DFT results

We ran r²SCAN+rVV10 on hexagonal boron nitride (biaxially strained by -1.5% in the (0001) plane) and found that its mean electron mass is 0.54 m_e.
We ran GGA-PBEsol on P3Cl14Br (I4/m) (uniaxial strain ∥ [110]: -3%, transverse dimensions constant) and found that its mean electron mass is 0.57 m_e.